r²SCAN+DMFT at 600 K with a fixed double counting, paramagnetic, with an assumed rate for phonons run on HfMn6Sn6 [P6/mmm] finished: resistivity at 600 K by DMFT = 213 μΩ cm
r²SCAN+DMFT at 600 K with a fixed double counting, paramagnetic, with an assumed rate for phonons run on TaMn [Pm-3m] (remark: with mostly assumed scattering) finished: resistivity at 600 K by DMFT = 32 μΩ cm, paramagnet's Seebeck coefficient at 600 K by DMFT = 0.0 μV/K
r²SCAN+DMFT at 600 K with a fixed double counting, paramagnetic, with an assumed rate for phonons run on Fe2Ga [Pnma] finished: resistivity at 600 K by DMFT = 125 μΩ cm, paramagnet's Seebeck coefficient at 600 K by DMFT = -3 μV/K
r²SCAN+DMFT at 600 K with a fixed double counting, paramagnetic, with an assumed rate for phonons run on CaMnSb2 [P4/nmm] (remark: with mostly assumed scattering) finished: resistivity at 600 K by DMFT = 42 μΩ cm, Seebeck coefficient at 600 K by DMFT = 0.0 μV/K